Crystal  Space group  System  Theory  Result
Nb6Cu7  R-3m  (10-11) surface, 12.6 Å film  HISS  work function 3.8 eV
D03-ordered triiron aluminide  -  point defect Ga_Al, 1-in-8 replacement  PBEsol+DMFT  largest lasting moment of a d shell in the paramagnet 2.302 μB; largest instantaneous moment of a d shell 2.601 μB
In4Al2P5As  Cm  neutral As-on-P antisite (site 4 of 5), 48-atom cell  r²SCAN+D3(BJ)  calculated widest gap near the Fermi level 1.679 eV; calculated gap between filled and empty levels 1.679 eV
CdAl₄Sb₂As₂Se  No. 6  -  TM  electron effective mass 0.17 electron masses
HfW₂C₂  No. 166  -  MS2  density of states within about 0.4 eV of the Fermi level 0.419 states/eV per atom
Sc₂Pd₂Pt₂Zn₃  No. 8  -  PET-OMat-S (machine-learned potential)  bulk modulus 128 GPa
In₃Al₅P₆As₂  No. 6  point defect Hf_In (site 2 of 3), 1-in-6 replacement  r2SCAN  substitution energy 0.4 eV
In2AlGaSe6  P1  -  PET-OMat-S (machine-learned potential)  transverse speed of sound in a polycrystal 1.744 km/s; elastic Debye temperature 188.3 K